Ge_Si–Fe_i in diamond cubic Si in Fd-3m (μ_tot(q = +1) = 3 μB, μ_tot(q = 0) = 2 μB) was studied in DD-r2SCAN (remark: the pair isn't bound at some charges), where its mass-weighted displacement ΔQ between the charge states (+1/0) equals 1.10 amu^½ Å and its largest displacement of an atom between the charge states (+1/0) equals 0.10 Å.

Within HISS, C on N's site next to a vacancy of N in β-Si3N4 in P63/m (on the N site with 3 Si neighbours at a mean 1.74 Å and the N site with 3 Si neighbours at a mean 1.74 Å, net spin 0 μB at charge -2 and 1 μB at charge -3) (remark: the pair isn't bound at some charges) is found to have a mass-weighted displacement ΔQ between the charge states (-2/-3) of 1.46 amu^½ Å and a largest displacement of an atom between the charge states (-2/-3) of 0.17 Å.

Ge on Si's site next to a vacancy of Si in 4H-SiC in P63mc (on the hexagonal site of Si and the hexagonal site of Si, net spin 3 μB at charge -1 and 2 μB at charge -2, in a metastable form at charge -2) was studied in DD-r2SCAN (remark: the spin is unsure; the pair isn't bound at some charges), where its mass-weighted displacement ΔQ between the charge states (-1/-2) equals 0.83 amu^½ Å and its largest displacement of an atom between the charge states (-1/-2) equals 0.07 Å.

Within HISS, V_O–V_Zr in HfZrO4 in Pc (O site, 2 Hf + 1 Zr neighbours at a mean 2.11 Å, net moment 1 μB at charge +1 and 0 μB at charge 0, metastable form at charge 0) is found to have a mass-weighted displacement ΔQ between the charge states (+1/0) of 2.85 amu^½ Å and a largest displacement of an atom between the charge states (+1/0) of 0.26 Å.